* NbFe4Ag in #216: DFT (r2SCAN) reflectance trough wavelength 460 nm, dip reflectivity R_dip 49 %
* BaPt2Ga in Pmmn: DFT (r2SCAN) reflectance trough wavelength 390 nm, dip reflectivity R_dip 40 %
* Ta3PdCu in #107: DFT (r2SCAN) reflectance trough wavelength 470 nm, dip reflectivity R_dip 50 %
* La4Ni3Sb8 in #115: r2SCAN+rVV10 reflectance trough wavelength 430 nm, dip reflectivity R_dip 37 %